- cadmium mercury beryllium telluride CdHgBeTe3 [P3m1], (11-20) face, thickness t = 8.9 Å: PBE surface energy 0.08 J/m²
- Pb2RbAsBr2(11-20) slab [P-6m2], thickness t = 8.6 Å: optB88-vdW (remark: doubtful: it includes the strain energy of another functional's geometry) surface energy 0.42 J/m²